{"compound": "NbAuIn", "space_group": "P6₃/mmc, #194", "method": "HSE", "ΔHf [eV per atom]": 0.0}
{"compound": "Rb₃AlF₆", "space_group": "I4/m, #87", "method": "G0W0+BSE", "EB of the lowest-lying direct exciton [eV]": 1.539, "refractive index at λ = 589 nm from the Bethe–Salpeter equation": 1.410}
{"compound": "CrCd₃", "space_group": "Pm3̄m, #221", "method": "r²SCAN", "remark": "not the ground state", "average DOS within approximately ±0.2 eV of the Fermi level [states/eV per atom]": 0.421, "average Fermi velocity [10⁵ m/s]": 9.339, "DOS spin polarization near EF [%]": -5.40, "VRH shear modulus G [GPa]": 23.73, "Young's modulus E in the Hill approximation [GPa]": 63.79, "elastic stiffness coefficient c11 [GPa]": 87.22}
{"compound": "Mo2V2C3", "space_group": "R3m", "system": "at 16 GPa", "method": "GGA-PBEsol", "V/N [Å³ per atom]": 10}
{"compound": "CrFe2S4", "space_group": "P-1", "method": "HSE", "remark": "doubtful: it includes the strain energy of another functional's geometry", "ΔHf [eV per atom]": -0.3}
{"compound": "Fr4AuBr3", "space_group": "Cmmm", "method": "GGA-PBEsol", "k at 193 nm": 0.613}
{"compound": "Sr3Ta2HfO9", "space_group": "P-3m1", "method": "MACE-MPA-0 (machine-learned potential)", "VRH shear modulus G [GPa]": 72.07, "Young's modulus E in the Hill approximation [GPa]": 189.1, "elastic stiffness coefficient c11 [GPa]": 256.2, "elastic stiffness coefficient c12 [GPa]": 111.1, "elastic stiffness coefficient c13 [GPa]": 132.9, "elastic stiffness coefficient c33 [GPa]": 240.2}
{"compound": "Ag₇Pb₃", "space_group": "C2/m, #12", "system": "pressurized to 7.5 GPa", "method": "EAM (force field)", "V/N [Å³ per atom]": 19}
{"compound": "PbGe₄", "space_group": "R3̄m, #166", "method": "GGA-PBEsol", "average DOS within approximately ±0.2 eV of the Fermi level [states/eV per atom]": 0.330}
{"compound": "PdFeCo6", "space_group": "Cmmm", "method": "r²SCAN", "bulk modulus B0 [GPa]": 199}
{"compound": "Mg₄ZnCdS₆", "space_group": "C2, #5", "method": "HSE", "V/N [Å³ per atom]": 18}
{"compound": "TiWAlC", "space_group": "P6̄m2, #187", "system": "ε_[11̄00] = +1%, uniaxial", "method": "r²SCAN", "mean transverse strain ε_trans [%]": -0.240}